Task: estimate the RPBE-D3//r²SCAN+rVV10 result for SiMe2(NMe2)2 adsorbed on a free sheet of graphene (undissociated, 0.77 molecules/nm²) (remark: not checked against measurements).
Answer: E_ads (negative for stable adsorption) -0.53 eV

Q: What does B2GP-PLYP-D3(BJ)//ωB97X-D3(BJ) give for the gas-phase ion-pair formation e⁻ + ZnCl(iPr-amd) → ZnCl⁻ + iPr-amd⁺ (rearranged) + e⁻ (iPr-amd: N,N'-diisopropylacetamidinato) (remark: not checked against measurements)?
A: The thermochemical threshold at 0 K is 7.23 eV.

Task: estimate the scalar-relativistic Hartree-Fock result for an isolated pair of neutral Tc and Te atoms (lowest electronic state found, head-on collision, by centre-of-mass energy) (remark: not checked against measurements).
Answer: turning-point distance for a collision energy of 1000 eV 0.711 angstrom and turning-point distance for a collision energy of 3000 eV 0.511 angstrom

Task: estimate the PBE0-D3(BJ)/SMD//B3LYP-D4 result for the aqueous cleavage of the Si-O bond of Si(OH)2F-OH by HF (3 further explicit waters, etchant at 1 mol/L, associative path) (remark: this method missed its lab check).
Answer: Gibbs free energy barrier at 25 °C (largest rise from the reactants or any preceding minimum) 39.8 kJ mol⁻¹ and log10 k (Eyring, per bond, k in s⁻¹, 25 °C, 1 M etchant) 5.8

Q: What does r²SCAN+rVV10 give for a vacuum-separated ZrO2 (101) slab containing 5 cation planes and constructed from the tetragonal structure (space group P42/nmc) (indexed in a 3.6 × 3.6 × 5.2 Å basis, double-sided replacement of oxygen with NH, 4 per side per 45 Å² cell) (remark: not checked against measurements)?
A: The mean d(M–O_3c) at the surface is 2.18 angstrom, the mean Bader charge of 3-coordinate oxygen at the surface is -1.35 e, the mean d(M–O_4c) at the surface is 2.25 angstrom and the mean Bader charge of 4-coordinate oxygen at the surface is -1.36 e.

Task: estimate the r²SCAN-D4//ωB97X-D3(BJ) result for the gas-phase dissociation YOF → YF + O (remark: not checked against measurements).
Answer: bond dissociation energy at 0 K 6.71 eV

Q: What does HSE06 ΔSCF on r²SCAN geometries give for a defect pair of Mg at the Hf position and a vacant O site in m-HfO2 (charge 0, on the O site with 3 Hf at 2.04 to 2.14 Å, atom: Mg with 6 O at 2.05 to 2.28 Å, part of the defect) (remark: such values missed their lab check, which had only other elements; the frozen core may make Mg's shifts 10 to 20% too large)?
A: The ΔE_B(Mg 2p) relative to Mg_Hf (q = -2) is 0.66 eV.

Q: What does harmonic transition-state theory on optB88-vdW//rev-vdW-DF2 give for the reaction BBB* → B2* + B* on Al/Ni-terminated NiAl(110) (remark: the same calculation in rev-vdW-DF2 missed its lab check on barriers; the saddle has no imaginary mode on a rigid slab; the surface itself rearranges)?
A: The log10 k_fwd (s⁻¹) at 200 °C is 0.6, the log10 k_fwd (s⁻¹) at 300 °C is 2.7 and the log10 k_fwd (s⁻¹) at 400 °C is 4.2.

Task: estimate the LAK on r²SCAN geometries result for an O atom (bonded to 2 In and 2 Zn; 3.09 Å from the defect) at interstitial H (charge -1; as H on metal; nearest metals In at 1.8 Å, Ga at 2.4 Å, Zn at 2.6 Å, Zn at 2.7 Å and Ga at 3.3 Å) in non-crystalline In–Ga–Zn oxide with [In]:[Ga]:[Zn] = 1:1:4 (remark: such values missed their lab check; a learned potential made the glass; usually not the lowest form at this charge).
Answer: ¹⁷O quadrupole coupling C_Q (eQV_zz/h) -2.02 MHz

Task: estimate the LDA result for a stack of α-In2Se3-type In2S3 (fourfold side down), α-In2Se3-type In2S3 (fourfold side down) and α-In2Se3-type In2S3 (fourfold side up) (bottom to top) in AbBcA BcCaB CbAaC stacking (sites lettered from the bottom, anions in capitals) (remark: not checked against measurements; rough, as the gap is nearly or fully closed).
Answer: electrostatic potential of the top vacuum region relative to the bottom one -1079.0 mV and 2D electric polarization along the upward surface normal -9.554 pC/m

Task: estimate the PBE0-D3(BJ)//ωB97X-D3(BJ) result for the gas-phase ion-pair formation e⁻ + Ti(MeCp)F3 → Ti(MeCp)F2⁺ + F⁻ + e⁻ (remark: not checked against measurements).
Answer: thermochemical threshold at 0 K 9.54 eV

Task: estimate the r²SCAN on HSE06 geometries result for B on Si's site next to C on O's site in α-quartz SiO2 (P3221) (charge -1, spin 1, about C1 symmetry) (remark: such values missed their lab check; not corrected for spin contamination).
Answer: D_SS 24564 MHz and magnitude of the transverse zero-field splitting from dipolar spin-spin coupling alone 184 MHz

Q: What does HSE06-D3(BJ)//r²SCAN+rVV10 with a CCSD(T) cluster correction give for the etch step (*N)SiF3 + H2O(g) → *NH + SiF3(OH)(g) (H2O breaking the last Si-N back bond; once the site has reacted with 2 HF; the site also has a dative bond to *NH2) on amorphous Si3N4 with 4.3 NH2 and 4.3 NH per nm² (at the Si that starts bonded to F at 1.61, F at 1.61, F at 1.63, N at 1.73 and N at 2.15 Å, whose 1.73 Å bond breaks, 1.16 nm² cell) (remark: not checked against measurements; its edge-sharing tetrahedra may be unusually reactive; one patch of a glass that a learned potential made; one site of one small amorphous model; the surface is metastable, as it has a lower form)?
A: The ΣE(isolated products) − ΣE(isolated reactants) is -0.15 eV, the final-state energy relative to the separated reactants (products still adsorbed) is -0.80 eV and the E_des of the gaseous product is 0.65 eV.

Task: estimate the r²SCAN-D4/SMD//B3LYP-D4 with 12 explicit outer waters result for the complexation reaction [Cu(H2O)4]⁺ + C4H5NO4²⁻ → [Cu(C4H5NO4)(H2O)]⁻ + 3 H2O in water (ligand, in any protonation state: L-aspartate) (remark: the same calculation in ωB97M-V/SMD missed its lab check; the method's mean absolute error on like measurements is 1.9 log units).
Answer: base-10 logarithm of the binding constant K at 25 °C 11.9

Task: estimate the rev-vdW-DF2 result for an ordered monolayer of the thiol C6H6S (R-SH → RS* + ½ H2, R = phenyl) on bare Cu(111) surface (molecular coverage 3.64 nm⁻², 1 per periodic cell) (remark: not checked against measurements; without the metal adatoms that real thiolates bind).
Answer: per-molecule reaction energy ΔE_r (from the uncoated surface and gaseous reactant, ΔE_r < 0 favorable) -1.41 eV and area-normalized reaction energy with respect to the uncoated substrate and the vapor (negative values favorable) -5.1 eV/nm²

Task: estimate the LAK on r²SCAN geometries result for an O atom (bonded to 1 In, 1 Ga and 1 Zn; 2.98 Å from the defect) at an O vacancy holding one H (charge +1; as H on metal; the missing O was bonded to 1 In and 3 Zn; nearest metals Zn at 1.9 Å, In at 1.9 Å, Zn at 2.0 Å, Zn at 3.1 Å and Zn at 3.2 Å) in low-density amorphous InGaZnO4 (4.75 g/cm³) (remark: such values missed their lab check; a learned potential made the glass).
Answer: ¹⁷O quadrupole coupling C_Q (eQV_zz/h) 4.24 MHz

Q: What does PBEsol on HSE06 geometries give for a vacant La site in hexagonal La2O3 (charge 0, spin 1/2, about C1 symmetry, nucleus: La with 7 O at 2.27 to 2.86 Å, 3.35 Å from the atom with the most spin) (remark: a lower, rearranged state exists; the state is in doubt)?
A: The Voronoi spin population of the atom is 0.006 electrons.

Q: What does LAK on r²SCAN geometries give for an O atom (bonded to 1 In, 2 Ga and 1 Zn; to 1 In, 1 Ga and 2 Zn without the defect; 3.84 Å from the defect) at interstitial H (charge -1; as H on metal; nearest metals Ga at 1.6 Å, Ga at 2.4 Å, Zn at 2.4 Å, Ga at 2.8 Å and Zn at 2.9 Å) in non-crystalline In–Ga–Zn oxide with [In]:[Ga]:[Zn] = 1:3:2 (remark: such values missed their lab check; a learned potential made the glass; usually not the lowest form at this charge; includes a lasting rearrangement of the glass)?
A: The ¹⁷O quadrupole coupling C_Q (eQV_zz/h) is -1.56 MHz.

Q: What does r²SCAN+rVV10 on rescaled r²SCAN geometries give for the I–vacancy complex in W (Im-3m) (vacancies in thermal equilibrium, HI and H2 partial pressures of 1 bar each, neglecting compound formation) (remark: not checked against measurements)?
A: The log₁₀ c_eq (dissolved I atoms per host atom, T = 100 °C) is -74.4, the log₁₀ c_eq (dissolved I atoms per host atom, T = 400 °C) is -43.6 and the log₁₀ c_eq (dissolved I atoms per host atom, T = 800 °C) is -29.3.

Q: What does DLPNO-CCSD(T)/CBS//B3LYP-D4 plus ωB97M-V/SMD solvation give for the aqueous reaction HF + P(O)(OH)2(OP(O)(OH)2) → P(O)F(OH)2 + H3PO4 (undissociated molecules at 1 mol/L in pure water, no explicit solvent) (remark: checked against only a few measurements; the continuum hydrates HF too weakly)?
A: The free energy of reaction ΔG_r (T = 25 °C) is -33.8 kJ mol⁻¹.

Q: What does r²SCAN+rVV10//rev-vdW-DF2 give for the reaction SiH4* + I* → SiH3* + HI* on the Mo(111) surface (remark: not checked against measurements)?
A: The energy change of the surface reaction, each species adsorbed on its own is 0.60 eV.

Task: estimate the rev-vdW-DF2 result for tricarbonyl(2,3-dimethylbutadiene)ruthenium adsorbed on bare RuO2(110) (undissociated, 0.85 molecules/nm²).
Answer: min. d(C–O), adsorbate C to surface O 1.30 angstrom

Task: estimate the DD-RSH-CAM result for C on Y's site in YAG (Y3Al5O12) (Ia-3d) (remark: this method missed its lab check on levels).
Answer: ZPL for capture of a valence-band hole (initial charge state 0) 4.96 eV, d_FC (hole capture, initial charge state 0) 2.65 eV, average vibrational quantum for hole capture by a center of charge 0 104 meV, lower limit of the Huang-Rhys parameter for hole capture at q = 0 25.3, classical energy barrier for hole capture by multiphonon emission at charge 0 0.51 eV and PL peak position for radiative hole capture by the 0 charge state 2.31 eV

Task: estimate the harmonic transition-state theory on rev-vdW-DF2 result for the splitting of the adsorbed acetylacetonate complex CoO(acac) into surface-bound Co(acac) and O species on Co(0001) (acac: acetylacetonate) (remark: this method missed its lab check on barriers; the saddle has no imaginary mode on a rigid slab).
Answer: log10 k_fwd (s⁻¹) at 200 °C 8.1, log10 k_fwd (s⁻¹) at 300 °C 8.8, log10 k_fwd (s⁻¹) at 400 °C 9.3 and lg(k_rev/s⁻¹) at 300 °C, site-normalised, unit coverages 9.7